Calculated properties

C₁₆H₆AuCuF₁₀N₂ (space group P1, triclinic)
functional: r2SCAN+rVV10
elastic constant (C45): -0.7 GPa
elastic constant (C46): -4.1 GPa
elastic constant (C56): -1.1 GPa

AlRuTi (space group Cmcm, orthorhombic)
functional: r2SCAN
elastic constant (C11): 324 GPa
elastic constant (C12): 141 GPa
elastic constant (C13): 104 GPa
elastic constant (C22): 225 GPa
elastic constant (C23): 117 GPa
elastic constant (C33): 333 GPa

In₃Mg₄Sn₂ (space group P-1, triclinic)
functional: r2SCAN
elastic constant (C11): 66.5 GPa
elastic constant (C12): 35.6 GPa
elastic constant (C13): 37.8 GPa
elastic constant (C22): 71.1 GPa
elastic constant (C23): 38.9 GPa
elastic constant (C33): 62.3 GPa

RbS₅SiTa (space group P-1, triclinic)
functional: r2SCAN+rVV10
elastic constant (C45): 0.0 GPa
elastic constant (C46): -0.1 GPa
elastic constant (C56): -3.2 GPa

O₆SrTeTi (space group P-31c, trigonal)
functional: r2SCAN
elastic constant (C11): 231 GPa
elastic constant (C12): 114 GPa
elastic constant (C13): 54.8 GPa
elastic constant (C33): 111 GPa
elastic constant (C44): 41.5 GPa
elastic constant (C15): 18.3 GPa

BaGa₆Pt (space group P4/mmm, tetragonal)
functional: r2SCAN
elastic constant (C11): 131 GPa
elastic constant (C12): 36.0 GPa
elastic constant (C13): 52.0 GPa
elastic constant (C33): 131 GPa
elastic constant (C44): 34.7 GPa
elastic constant (C66): 32.4 GPa

C18H42O2OsP2 (space group P-1)
functional: r2SCAN+rVV10
elastic constant (C44): 16.0 GPa
elastic constant (C55): 5.8 GPa
elastic constant (C66): 4.3 GPa
elastic constant (C14): 1.7 GPa
elastic constant (C15): -2.6 GPa
elastic constant (C16): -0.6 GPa

CoF₆LiNi (space group P4₂nm, tetragonal)
functional: r2SCAN+U
elastic constant (C11): 123 GPa
elastic constant (C12): 83.3 GPa
elastic constant (C13): 61.6 GPa
elastic constant (C33): 162 GPa
elastic constant (C44): 44.1 GPa
elastic constant (C66): 78.0 GPa

Au₄Pt₂Sr (space group I4/mmm, tetragonal)
functional: r2SCAN
elastic constant (C11): 175 GPa
elastic constant (C12): 139 GPa
elastic constant (C13): 95.1 GPa
elastic constant (C33): 225 GPa
elastic constant (C44): 29.8 GPa
elastic constant (C66): 57.5 GPa

BiLaO₃ (space group R-3, rhombohedral)
functional: r2SCAN
elastic constant (C15): -7.9 GPa

MnO₁₂V₄ (space group P1, triclinic)
functional: r2SCAN+U
elastic constant (C24): 20.2 GPa
elastic constant (C25): 0.8 GPa
elastic constant (C26): -6.6 GPa
elastic constant (C34): -8.2 GPa
elastic constant (C35): -3.7 GPa
elastic constant (C36): 3.4 GPa

Mg2HfO4 (space group Fd-3m)
functional: r2SCAN
elastic constant (C11): 219 GPa
elastic constant (C12): 127 GPa
elastic constant (C44): 94.7 GPa

In₃Zr (space group I4/mmm, tetragonal)
functional: r2SCAN
elastic constant (C11): 145 GPa
elastic constant (C12): 62.4 GPa
elastic constant (C13): 48.2 GPa
elastic constant (C33): 147 GPa
elastic constant (C44): 46.6 GPa
elastic constant (C66): 64.2 GPa

Ir₃Se₄Te₂ (space group C2/m, monoclinic)
functional: r2SCAN
elastic constant (C46): -6.2 GPa

Ga₃Ge₂NiY₃ (space group P-62m, hexagonal)
functional: r2SCAN
elastic constant (C11): 127 GPa
elastic constant (C12): 68.4 GPa
elastic constant (C13): 57.2 GPa
elastic constant (C33): 182 GPa
elastic constant (C44): 78.3 GPa

AuLa₄LiO₈ (space group Cmmm, orthorhombic)
functional: r2SCAN
elastic constant (C44): 39.6 GPa
elastic constant (C55): 39.2 GPa
elastic constant (C66): 39.6 GPa

Ga₄Ir₃Ni (space group I4/mmm, tetragonal)
functional: r2SCAN
elastic constant (C11): 312 GPa
elastic constant (C12): 174 GPa
elastic constant (C13): 185 GPa
elastic constant (C33): 225 GPa
elastic constant (C44): 75.6 GPa
elastic constant (C66): 121 GPa

HfIr₆Sc (space group P4/mmm, tetragonal)
functional: r2SCAN
elastic constant (C11): 514 GPa
elastic constant (C12): 107 GPa
elastic constant (C13): 223 GPa
elastic constant (C33): 405 GPa
elastic constant (C44): 202 GPa
elastic constant (C66): 91.6 GPa

SrV2O4 (space group Pmmn)
functional: r2SCAN+U
elastic constant (C11): 259 GPa
elastic constant (C12): 52.7 GPa
elastic constant (C13): 74.6 GPa
elastic constant (C22): 261 GPa
elastic constant (C23): 71.3 GPa
elastic constant (C33): 221 GPa

C₁₂H₁₆N₆O₁₀ (space group P-1, triclinic)
functional: r2SCAN+rVV10
elastic constant (C24): -2.4 GPa
elastic constant (C25): -1.5 GPa
elastic constant (C26): -33.2 GPa
elastic constant (C34): -10.0 GPa
elastic constant (C35): -13.3 GPa
elastic constant (C36): 1.5 GPa

RbNbB2O6 (space group Pmn21)
functional: r2SCAN
elastic constant (C44): 13.9 GPa
elastic constant (C55): 69.5 GPa
elastic constant (C66): 9.1 GPa

AlNb₂Ni₂ (space group Cmmm, orthorhombic)
functional: r2SCAN
elastic constant (C11): 289 GPa
elastic constant (C12): 140 GPa
elastic constant (C13): 157 GPa
elastic constant (C22): 324 GPa
elastic constant (C23): 99.7 GPa
elastic constant (C33): 265 GPa

CoMn₅Ta₆ (space group Immm, orthorhombic)
functional: r2SCAN
elastic constant (C11): 402 GPa
elastic constant (C12): 144 GPa
elastic constant (C13): 197 GPa
elastic constant (C22): 458 GPa
elastic constant (C23): 142 GPa
elastic constant (C33): 402 GPa

BiMgPd₄ (space group C2/m, monoclinic)
functional: r2SCAN
elastic constant (C44): 52.3 GPa
elastic constant (C55): 21.6 GPa
elastic constant (C66): 41.6 GPa
elastic constant (C15): 6.4 GPa
elastic constant (C25): 6.2 GPa
elastic constant (C35): 3.0 GPa